Calculated properties

| compound | space group | theory | result |
|---|---|---|---|
| SrAu | Pm-3m | PBE | ΔEf -0.73 eV per atom |
| Tl4Pb3P4S15 | P1 | r²SCAN | mean atomic volume 27.7 Å^3/atom |